Computed values

At the r²SCAN level, monoclinic PdZr2S4 (palladium zirconium sulfide) [No. 8] shows a r2SCAN gap without the coupling of 0.64 eV.

According to r²SCAN, monoclinic Mg2NbNi3Sb3 (magnesium niobium nickel antimonide) [No. 9] has a r2SCAN gap without the coupling of 0.52 eV.

According to r²SCAN, rhombohedral RaTa2V2O11 (radium tantalum vanadium oxide) [No. 166] has a r2SCAN gap without the coupling of 3.07 eV.

According to r²SCAN, half-Heusler SnPdHf has a r2SCAN gap without the coupling of 0.48 eV.

At the r²SCAN level, tetragonal Cu2CaSiS4 [No. 121] shows a r2SCAN gap without the coupling of 2.11 eV.

According to r²SCAN, monoclinic Ga2Ag2TeS3 [No. 5] has a r2SCAN gap without the coupling of 1.33 eV.

According to r²SCAN, monoclinic strontium amide (Sr(NH2)2) [No. 14] has a r2SCAN gap without the coupling of 2.81 eV.

At the r²SCAN level, monoclinic Cs4GeP4S12 [No. 15] shows a r2SCAN gap without the coupling of 2.47 eV. Measurements on Cs4GeP4S12 (monoclinic) find a band gap of 3.1 eV.

According to r²SCAN, trigonal LaYCu2O4 (lanthanum yttrium copper oxide) [No. 164] has a r2SCAN gap without the coupling of 2.87 eV.

According to r²SCAN, C13H10NO2P [C2] has a r2SCAN gap without the coupling of 3.63 eV.

According to r²SCAN, monoclinic Ba3O2At2 [No. 12] has a r2SCAN gap without the coupling of 2.66 eV.

At the r²SCAN level, tetragonal MgCuAs (magnesium copper arsenide) [No. 129] shows a r2SCAN gap without the coupling of 0.12 eV.

At the r²SCAN level, Li2PtBr6 [P-31m] shows a r2SCAN gap without the coupling of 1.85 eV.

At the r²SCAN level, cubic Na3OCl [No. 221] shows a r2SCAN gap without the coupling of 2.74 eV.

According to r²SCAN, triclinic Sr4TiN4 (strontium titanium nitride) [No. 2] has a r2SCAN gap without the coupling of 1.42 eV.

At the r²SCAN level, triclinic C5H11N13O7 [No. 2] shows a r2SCAN gap without the coupling of 2.63 eV.

At the r²SCAN level, monoclinic RbBaTaO4 (rubidium barium tantalum oxide) [No. 11] shows a r2SCAN gap without the coupling of 4.40 eV.

According to r²SCAN, monoclinic Sr2LaPaAs4 (strontium lanthanum protactinium arsenide) [No. 10] has a r2SCAN gap without the coupling of 0.58 eV.

According to r²SCAN, monoclinic Li2Sc2ZrS6 (lithium scandium zirconium sulfide) [No. 12] has a r2SCAN gap without the coupling of 1.65 eV.

At the r²SCAN level, SrY2Se4 [Cmcm] shows a r2SCAN gap without the coupling of 1.37 eV.

According to r²SCAN, monoclinic Rb6HCl2F3 [No. 12] has a r2SCAN gap without the coupling of 4.09 eV.

At the r²SCAN level, Rb2PtP2 [Cmcm] shows a r2SCAN gap without the coupling of 0.80 eV.

According to r²SCAN, orthorhombic ThBa3Se5S2 [No. 44] has a r2SCAN gap without the coupling of 1.84 eV.

According to r²SCAN, CuBr-IV [P4/nmm] has a r2SCAN gap without the coupling of 1.38 eV. In experiments on CuBr (zincblende, F-43m), the band gap is 2.98 eV.

At the r²SCAN level, trigonal SrHfP2O8 [No. 147] shows a r2SCAN gap without the coupling of 5.23 eV.

According to r²SCAN, tetragonal Ba8As5F [No. 82] has a r2SCAN gap without the coupling of 1.19 eV.

At the r²SCAN level, monoclinic Tl2SrZnF6 (thallium strontium zinc fluoride) [No. 12] shows a r2SCAN gap without the coupling of 4.53 eV.

According to r²SCAN, C11H8BrN3O [P-1] has a r2SCAN gap without the coupling of 2.63 eV.

According to r²SCAN, MgGe(PO4)2 [C2/m] has a r2SCAN gap without the coupling of 4.32 eV.

According to r²SCAN, orthorhombic RbLa2Br7 (rubidium lanthanum bromide) [No. 65] has a r2SCAN gap without the coupling of 3.60 eV.

According to r²SCAN, monoclinic RhBa6N2Br3 [No. 12] has a r2SCAN gap without the coupling of 1.66 eV.

At the r²SCAN level, RbCuGa2Br8 [P-3] shows a r2SCAN gap without the coupling of 1.82 eV.